{"formula": "InGe2SbS5", "case": "sheet", "xc": "DFT (LDA)", "theoretical minimum vertical band gap [eV]": 0.843}
{"formula": "α-MnTe", "sg": "P63/mmc", "case": "-3% biaxial strain in the (0001) plane, other dimensions held", "xc": "PET-OMat-S (machine-learned potential)", "remark": "doubtful: it relaxed to a cell whose proportions differ from the given one's by over 8%", "E_strained − E_unstrained [meV per atom]": 12.60, "mean biaxial stress (tension positive) [GPa]": -2.931}
{"formula": "CuGeO2", "sg": "Cmc21", "case": "-1% biaxial strain in the (001) plane", "xc": "DFT-PBE", "longest Cu–X distance (X = first-shell neighbor) [Å]": 2.040, "perpendicular strain ε⊥ along the (001) normal [%]": 0.490}
{"formula": "FeTiLa2O6", "sg": "Fm-3m", "xc": "DFT-r2SCAN", "density of states N(E) averaged over approximately EF ± 0.2 eV [states/eV per atom]": 0.252, "spin polarization P close to the Fermi level [%]": -99.79, "maximum atom-resolved spin moment [μ_B]": 3.780}
{"formula": "Co3Ti3Si2Ge", "sg": "P-6", "case": "+2% (0001) biaxial strain", "xc": "CHGNet 0.3.0 (machine-learned potential)", "mean atomic volume [Å^3/atom]": 13.5}
{"formula": "K3Cl2Br", "sg": "P-6m2", "xc": "MS2", "theoretical band gap [eV]": 5.05}
{"formula": "Cd2Ca2O3S", "sg": "P4/mmm", "xc": "PBE+D3", "theoretical band gap [eV]": 0.00}
{"formula": "GeSi2O6", "sg": "C2", "case": "+1% biaxial strain in the (001) plane", "xc": "DFT-PBEsol", "remark": "doubtful", "longest O–X distance (X = first-shell neighbor) [Å]": 1.760}